Computed values

DFT (r2SCAN) run on ScZrCo4 (F-43m) finished: V/N = 13 Å³/atom
DFT-PBEsol run on La4Cu2LiZnSi4 (Imm2) finished: V/N = 21 Å³/atom
DFT-PBEsol run on PdP2 (C2/c), uniaxial strain ε = -0.8% along [001] finished: V/N = 16 Å³/atom
HISS run on Ti3In (Pm-3m) finished: V/N = 18 Å³/atom